First-principles data

We ran r2SCAN+rVV10 on Ge₄SeTe₃ (#6) (uniaxial [100] strain of +1.6%) and found that its volume is 27 Å³/atom. We ran HSE06 hybrid DFT on HgZn₄S₂Te₃ (#8) and found that its volume is 26 Å³/atom. When Ca₂NiPdO₆ (#148) (ordered, space group R-3, 0% unlike pairs) is calculated with r2SCAN meta-GGA, the volume is 12 Å³/atom. We ran OFR2 on ThBi (#166) (uniaxial [0001] strain of -1%) and found that its volume is 30 Å³/atom.